Computed values

intermetallic ScPdCu2Ni2 [Imm2] by LDA (remark: doubtful: it includes the strain energy of another functional's geometry) => mixing energy relative to ScPdNi4 and ScPdCu4 in the F-43m structure -9.261 meV/atom
Ge11Si5 [Cm], neutral vacant Ge site (site 8 of 11), 48-atom cell by r2SCAN50 (remark: doubtful: the moment doesn't fit the electron count, so bands are partly filled on this k-mesh) => calculated energy gap between occupied and unoccupied states 0.000 eV, total magnetization of the cell 1 μ_B, largest local spin magnetic moment μ_spin 0.220 μ_B
YZrHCl [R3m], (11-20)-oriented surface, 3.5 Å film by PBEsol => surface energy 1.06 J/m²
IrBiS (iridium bismuth sulfide) [Pca21] by PBEsol => V/N 19.3 Å³ per atom
MnAl4 [I4/m], (110) surface, 13.2 Å film by PBEsol => surface energy 1.54 J/m²
CaSn4Se6 (calcium tin selenide), (100)-oriented film, about 9 Å thick (on the ordered crystal's own axes) by HSEsol => density of states within about 0.2 eV of the Fermi energy 0.287 states/eV per atom
SrCaNF [R3m], (11-20)-oriented surface, 5.4 Å film by r2SCAN+SOC => VBM depth below vacuum 2.60 eV
intermetallic Ti6InBi [Pm-3], neutral Bi-on-Ti antisite, 32-atom cell by r2SCAN+D3(BJ)-ATM => density of states within about 0.4 eV of the Fermi energy 1.231 states/eV per atom
Ba2InO3Br [P4/nmm], (100)-oriented surface, 6.4 Å film by PET-OMat-S+D3(BJ) (machine-learned potential) => surface energy 0.85 J/m²
ilmenite-type ZnGeO3 [R-3], Mn substituting for Zn, 1 in 8 by r2SCAN => total magnetization of the cell 5 μ_B, largest local spin magnetic moment μ_spin 4.293 μ_B
Cs3Rb2I5 [C2/m], (100) surface, 22.9 Å film by PET-MAD-S 1.6 (machine-learned potential) => surface energy 0.24 J/m²
intermetallic VNi2Zn [P4/mmm], Hg substituting for Zn, 1 in 8 by r2SCAN+SOC => density of states within about 0.4 eV of the Fermi energy 0.698 states/eV per atom
Zr2Ta2WC5 (zirconium tantalum tungsten carbide) [C2/m], B substituting for C (next to 3 Ta and 3 Zr), 1 in 15 by r2SCAN+D3(BJ) => substitution energy 0.62 eV
VWC2 [P4/mmm] by LDA => density of states within about 0.4 eV of the Fermi energy 0.567 states/eV per atom
intermetallic YPdGa2Al4 [P4/mmm], neutral Al-on-Y antisite, 32-atom cell, from the pure elements by HSE06 (remark: doubtful: it includes the strain energy of another functional's geometry) => defect formation enthalpy ΔH_f 3.77 eV
Pt2Se3Te [P21/m] by r2SCAN => density of states within about 0.4 eV of the Fermi energy 0.293 states/eV per atom
HfZrMoS6 (hafnium zirconium molybdenum sulfide) [P312] by r2SCAN (remark: doubtful: it includes the strain energy of another functional's geometry) => mixing energy relative to HfZr2S6 and HfMo2S6 in the P-31m structure 70.25 meV/atom
Pt5S4Se3Te3 [P1], neutral vacant Pt site (next to 2 S, 2 Se and 2 Te), 30-atom cell, from the pure elements by HSE06+D3(BJ) (remark: doubtful: it includes the strain energy of another functional's geometry) => defect formation enthalpy ΔH_f 2.72 eV
In5Ga2AlN8 [P3m1], As substituting for N (site 2 of 8), 1 in 24 by r2SCAN => calculated energy gap between occupied and unoccupied states 0.000 eV
K2RuCl4Br2 [I4/mmm] by PBEsol => net magnetic moment μ 0.22 μB/atom
BaIrNiAs2 (barium iridium nickel arsenide) [I-4m2], (100)-oriented surface, 10.0 Å film by r2SCAN+rVV10 => density of states within about 0.2 eV of the Fermi energy 0.616 states/eV per atom
Y4SbBi3 [P2/c], neutral Y vacancy (next to 4 Bi and 2 Sb), 32-atom cell by PBEsol => density of states within about 0.4 eV of the Fermi energy 0.343 states/eV per atom
intermetallic Ag5Zn2Ga4 [C2/m] by r2SCAN => V/N 16.8 Å³ per atom
Y2GeAs [Cmcm], (010)-oriented surface, 11.1 Å film by LDA (remark: doubtful: it includes the strain energy of another functional's geometry) => surface energy 1.01 J/m²
GeF2 [P212121], Bi substituting for Ge, 1 in 8 by r2SCAN (remark: doubtful: it includes the strain energy of another functional's geometry) => substitution energy 0.82 eV
intermetallic Zr2Ti3Ni2 [C2/m], (110)-oriented surface, 14.3 Å film by LDA => calculated band gap E_g 0.00 eV
intermetallic MgNi2Cu3 [P6/mmm], Li substituting for Mg, 1 in 6 by PBEsol => substitution energy 0.92 eV
YZnNiGe2 (yttrium zinc nickel germanide) [I-4m2], (100)-oriented surface, 6.0 Å film by r2SCAN => vacuum work function 4.12 eV
Zr2PbC [P63/mmc] by LDA => density of states within about 0.4 eV of the Fermi energy 0.424 states/eV per atom
CaLaAsSe [R3m] by HISS => calculated band gap E_g 1.57 eV
Mo2SeS3 [Pm], sheet, 3 layers by mTASK (remark: doubtful) => electron affinity 4.88 eV
LaBi2Sc3O9 (lanthanum bismuth scandium oxide) [Cm] by r2SCAN => mean interatomic distance between bismuth and its 7 nearest neighbouring atoms 2.470 angstrom